Calculated properties

Formula & Case & Functional & Remark & Co-adsorption energy of both molecules before reaction (negative if bound) [eV] & Reaction energy (from the separated reactants to the separated products) [eV] & Reaction energy (from the separated reactants to the separated products, at the best site found) [eV] & Reaction energy (from the separated reactants to the adsorbed products, before desorption) [eV] \\
\hline
α-quartz SiO2(10-10) with 7.6 vicinal silanols per nm² & etch step (*O)3Si(OH) + HF(g) + NH3(g) → (*O)2SiF(OH) + *OH + NH3(g) (HF breaking the Si-O back bond, with NH3 as the proton's relay), 1.31 nm² cell & HSE06-D3(BJ)//r²SCAN+rVV10 & not checked against measurements & -1.32 & 0.48 & -0.31 & 0.01 \\